| formula | system | theory | remark | average adatom–adatom binding energy per atom of the cluster, isolated-adatom reference (positive = attractive) [eV] | energy to remove one atom from the cluster as an isolated adatom [eV] | formation energy per atom relative to the bulk metal [eV] | per-atom atomisation energy of the adsorbed cluster into gas-phase atoms, leaving the clean slab [eV] |
|---|---|---|---|---|---|---|---|
| Co_3 on the (101) surface of α-cristobalite SiO2 bearing 4.9 F atoms per nm² | lowest form found, unreacted with the surface | PBEsol | the same calculation in r2SCAN+rVV10 missed its lab check; rests on an intact structure that is metastable against reacting with the surface; the flat form isn't level | 2.34 | 3.40 | 3.31 | 2.51 |